crystal	system	theory	remark	thermochemical threshold energy at 0 K [eV]
gas-phase dissociative electron attachment e⁻ + BH3(NHMe2) → BH2(NHMe2) + H⁻	-	PBE0-D3(BJ)//ωB97X-D3(BJ)	not checked against measurements	3.56
gas-phase dissociative ionization e⁻ + ZnMe(hmds) → Zn(hmds) + CH3⁺ + 2 e⁻	hmds: bis(trimethylsilyl)amido	ωB97M-V//ωB97X-D3(BJ)	not checked against measurements	13.04
the gas-phase dissociative electron attachment e⁻ + Co(CO)(NO)(NCMe) → Co(CO)(NCMe) + NO⁻	NCMe: acetonitrile	PBE0-D3(BJ)//ωB97X-D3(BJ)	not checked against measurements; the double hybrid and the other functionals disagree	1.50
Cl⁺ fragment ion production via e⁻ + InCl3(PH3) → InCl2(PH3) + Cl⁺ + 2e⁻ in the gas phase	-	r2SCAN-D4//ωB97X-D3(BJ)	not checked against measurements	16.87
gas-phase dissociative electron attachment e⁻ + Mo(allyl)2 → Mo(allyl) + allyl⁻	-	B2GP-PLYP-D3(BJ)//ωB97X-D3(BJ)	not checked against measurements; a ground state's spin is unsure	2.87
gas-phase electron-impact dissociative ionization e + BCl(OH)2 → B(OH)2⁺ + Cl + 2e	-	B2GP-PLYP-D3(BJ)//ωB97X-D3(BJ)	not checked against measurements	11.88
the gas-phase ion-pair formation e⁻ + Si(CF3)Cl3 → Si(CF3)Cl2⁺ + Cl⁻ + e⁻	-	r2SCAN-D4//ωB97X-D3(BJ)	not checked against measurements	9.35
gas-phase dissociative ionization e⁻ + AlH2(nBu) → AlH2⁺ + nBu + 2 e⁻	-	B2GP-PLYP-D3(BJ)//ωB97X-D3(BJ)	not checked against measurements	10.31
gas-phase dissociative ionization e⁻ + IrCp(PF3) → Ir(PF3)⁺ + Cp + 2 e⁻	-	B2GP-PLYP-D3(BJ)//ωB97X-D3(BJ)	not checked against measurements; a ground state's spin is unsure	11.76
the gas-phase ion-pair formation e⁻ + AlH2(OSiH3) → AlH2⁺ + SiH3O⁻ + e⁻	-	B2GP-PLYP-D3(BJ)//ωB97X-D3(BJ)	not checked against measurements	9.74
the gas-phase dissociative electron attachment e⁻ + C2H3 → CH2⁻ + CH	parent molecule: vinyl radical	ωB97M-V//ωB97X-D3(BJ)	not checked against measurements	6.40
Cl⁺ fragment ion production via e⁻ + FeCl(CO)2 → Fe(CO)2 + Cl⁺ + 2e⁻ in the gas phase	-	PBE0-D3(BJ)//ωB97X-D3(BJ)	not checked against measurements; the double hybrid and the other functionals disagree; a ground state's spin is unsure	17.20
neutral H loss channel in DEA to gaseous InH3(OH2) leaving InH2(OH2)⁻ as a loosely bound complex	-	r2SCAN-D4//ωB97X-D3(BJ)	not checked against measurements	1.54
Cl atom elimination from SiF2ClBr upon gas-phase electron capture to leave the SiF2Br⁻ anion	-	PBE0-D3(BJ)//ωB97X-D3(BJ)	not checked against measurements	2.10
the gas-phase dissociative ionization e⁻ + SiMeCl2 → SiMeCl + Cl⁺ + 2 e⁻	-	r2SCAN-D4//ωB97X-D3(BJ)	not checked against measurements	16.70
the gas-phase dissociative electron attachment e⁻ + WHCl3 → WCl3⁻ + H	-	r2SCAN-D4//ωB97X-D3(BJ)	not checked against measurements	1.14
the gas-phase dissociative electron attachment e⁻ + BMe2(OtBu) → BMe2 + OtBu⁻	-	PBE0-D3(BJ)//ωB97X-D3(BJ)	not checked against measurements	3.88
gas-phase dissociative ionization e⁻ + MoOCl(NMe2) → MoCl(NMe2)⁺ + O + 2 e⁻	-	PBE0-D3(BJ)//ωB97X-D3(BJ)	not checked against measurements; a ground state's spin is unsure	13.17
gas-phase dissociative ionization e⁻ + iPrNH2 → NHiPr⁺ (rearranged) + H + 2 e⁻	parent molecule: isopropylamine	r2SCAN-D4//ωB97X-D3(BJ)	-	8.93
gas-phase dissociative ionization e⁻ + TiCl(OEt) → Ti(OEt) + Cl⁺ + 2 e⁻	-	ωB97M-V//ωB97X-D3(BJ)	not checked against measurements; a ground state's spin is unsure	18.27
gas-phase dissociative ionization e⁻ + TaMeCl → TaCl⁺ + CH3 + 2 e⁻	-	ωB97M-V//ωB97X-D3(BJ)	not checked against measurements; a ground state's spin is unsure	10.49
gas-phase dissociative ionization e⁻ + GeMeCl → GeMe + Cl⁺ + 2 e⁻	-	CCSD(T)//ωB97X-D3(BJ)	not checked against measurements	17.03
gas-phase dissociative electron attachment e⁻ + InMe(NH2) → In(NH2) + CH3⁻	-	PBE0-D3(BJ)//ωB97X-D3(BJ)	not checked against measurements	0.89
Cl atom elimination from SiOCl(OH) upon gas-phase electron capture to leave the SiO(OH)⁻ anion	-	B2GP-PLYP-D3(BJ)//ωB97X-D3(BJ)	not checked against measurements	1.94
gas-phase ion-pair formation e⁻ + RuCpEt(CO) → RuCp(CO)⁺ + C2H5⁻ + e⁻	-	r2SCAN-D4//ωB97X-D3(BJ)	not checked against measurements	9.88
gas-phase dissociative electron attachment e⁻ + AsH2(SiMe3) → AsH2 + SiMe3⁻	-	r2SCAN-D4//ωB97X-D3(BJ)	not checked against measurements	2.12
the gas-phase ion-pair formation e⁻ + Si(O)MeCl → Si(O)Me⁺ + Cl⁻ + e⁻	-	PBE0-D3(BJ)//ωB97X-D3(BJ)	not checked against measurements	9.24
I⁺ fragment ion production via e⁻ + RhI(CO)3 → Rh(CO)3 + I⁺ + 2e⁻ in the gas phase	-	CCSD(T)//ωB97X-D3(BJ)	not checked against measurements; includes a large, rough spin-orbit shift	13.01
dissociative electron attachment to gas-phase CF3NF2 forming NF2⁻ and CF3	parent molecule: pentafluoromethylamine	r2SCAN-D4//ωB97X-D3(BJ)	not checked against measurements	1.54
electron-impact ion-pair formation from gas-phase SiF2(NH3) producing SiF2⁻ and NH3⁺	-	B2GP-PLYP-D3(BJ)//ωB97X-D3(BJ)	not checked against measurements	10.42
gas-phase dissociative electron attachment e⁻ + Zn(OH)(Me-amd) → Zn(Me-amd) + OH⁻	Me-amd: N,N'-dimethylacetamidinato	r2SCAN-D4//ωB97X-D3(BJ)	not checked against measurements	2.50
the gas-phase dissociative ionization e⁻ + WF2(OH) → WF2 + OH⁺ + 2 e⁻	-	r2SCAN-D4//ωB97X-D3(BJ)	not checked against measurements; a ground state's spin is unsure	17.73